First-principles data

baddeleyite (ZrO$_{2}$), C-C pair (C$_{\mathrm{O}}$–C$_{\mathrm{O}}$), charge -1, spin 1/2, on the O site with 4 Zr at a mean 2.21 Å and the O site with 3 Zr at a mean 2.09 Å, about C1 symmetry, nucleus: Zr with 6 O at 2.08 to 2.29 Å and 1 C at 2.38 Å, 3.72 Å from the atom with the most spin | r2SCAN on HSE06 geometries (remark: not checked against measurements; this charge is never the stable one) | quadrupole coupling eQVzz/h of ⁹¹Zr -33.1 MHz
wurtzite AlN, Zr-Si pair (Zr$_{\mathrm{Al}}$–Si$_{\mathrm{Al}}$), charge 0, spin 1, about C1 symmetry, nucleus: Zr with 5 N at 2.12 to 2.67 Å, part of the defect and with the most spin | r2SCAN on HSE06 geometries (remark: not checked against measurements) | quadrupole coupling eQVzz/h of ⁹¹Zr 15.0 MHz
HfZrO$_{4}$ [Pc], H-W pair (H$_{\mathrm{i}}$–W$_{\mathrm{Hf}}$), polar orthorhombic phase, Hf and Zr in alternate (001) planes, charge +1, spin 1, about C1 symmetry, nucleus: Zr with 7 O at 2.03 to 2.27 Å, 3.37 Å from the atom with the most spin | hybrid DFT (HSE06) (remark: not checked against measurements) | quadrupole coupling eQVzz/h of ⁹¹Zr 21.7 MHz | field-gradient asymmetry η 0.57
ZrSiO4 [I41/amd], La on Zr's site, charge 0, spin 1/2, about C1 symmetry, nucleus: Zr with 8 O at 2.05 to 2.31 Å, 2.11 Å from the atom with the most spin | PBEsol on HSE06 geometries (remark: the defect's images may have set the spin's place) | quadrupole coupling eQVzz/h of ⁹¹Zr -26.8 MHz | net spin on the atom (in its Voronoi cell) -0.009 electrons